{"formula": "Ta2V3C4", "sg": "C2/m", "case": "dilute S solute", "xc": "r²SCAN", "heat of solution of sulfur on the carbon sublattice [eV]": 0.20, "enthalpy of solution of S substituting for C at the solubility limit [eV]": 2.31, "misfit volume of substitutional sulfur on the carbon sublattice [Å³]": 9.4}
{"formula": "Y4C5", "sg": "Pbam", "case": "dilute S solute", "xc": "r²SCAN", "heat of solution of sulfur on the carbon sublattice [eV]": -3.80, "enthalpy of solution of S substituting for C at the solubility limit [eV]": 1.11, "misfit volume of substitutional sulfur on the carbon sublattice [Å³]": 5.1}
{"formula": "TiV2C2", "sg": "Immm", "case": "dilute S solute", "xc": "r²SCAN", "heat of solution of sulfur on the carbon sublattice [eV]": -0.23, "enthalpy of solution of S substituting for C at the solubility limit [eV]": 2.66, "misfit volume of substitutional sulfur on the carbon sublattice [Å³]": 9.2}
{"formula": "Nb4AlC2", "sg": "Cmcm", "case": "dilute S solute", "xc": "r²SCAN", "heat of solution of sulfur on the carbon sublattice [eV]": -0.86, "enthalpy of solution of S substituting for C at the solubility limit [eV]": 1.20, "misfit volume of substitutional sulfur on the carbon sublattice [Å³]": 9.4}
{"formula": "TiVC2", "sg": "R-3m", "case": "dilute S solute", "xc": "r²SCAN", "heat of solution of sulfur on the carbon sublattice [eV]": 0.27, "enthalpy of solution of S substituting for C at the solubility limit [eV]": 2.06, "misfit volume of substitutional sulfur on the carbon sublattice [Å³]": 10.4}
{"formula": "HfTa2C2", "sg": "Immm", "case": "dilute S solute", "xc": "r²SCAN", "heat of solution of sulfur on the carbon sublattice [eV]": -0.27, "enthalpy of solution of S substituting for C at the solubility limit [eV]": 2.98, "misfit volume of substitutional sulfur on the carbon sublattice [Å³]": 8.2}